First-principles data

formula  symmetry  case  functional  result
Ac3Cu4Si4  Immm  (015) surface plane  r2SCAN  work function 3.63 eV
AsS3  C2  -  r²SCAN+rVV10  ΔEf -0.04 eV/atom
BaSrGeO4  P2_12_12_1  -  PBEsol  net magnetization 0.00 μ_B/atom
Ce4C3N  Pm-3m  -  r2SCAN  shear modulus 55 GPa; modulus of elasticity 144 GPa